| Formula | Theory | Remark | Result |
|---|---|---|---|
| cubic PrMg (110) deposited on orthorhombic scandium monosilicide (010) | r²SCAN+rVV10 | - | W_sep 1.64 J/m^2; closest atomic contact across the interface 3.04 Å; contact potential across the interface 0.85 eV |
| film of cubic aluminum arsenide (110) on tetragonal AlGaAs₂ (112) [zincblende (110)], fit 4 | r²SCAN+rVV10 | this method missed its lab check | hole barrier from AlAs into AlGaAs₂ -0.26 eV; electron barrier from AlGaAs₂ into AlAs 0.04 eV |
| orthorhombic bismuth trifluoride (100) deposited on orthorhombic GaO₂H (100) | r²SCAN+rVV10 | - | W_sep 0.69 J/m^2; closest atomic contact across the interface 2.03 Å; interfacial dipole energy 0.25 eV |
| cubic hafnium oxide (110) (distorted by relaxation) deposited on cubic platinum (110), which rearranged | r²SCAN+rVV10 | this method missed its lab check | bulk static εzz of the film material (z along the film normal) 31.9; bulk electronic dielectric constant of the film material normal to the interface 4.93 |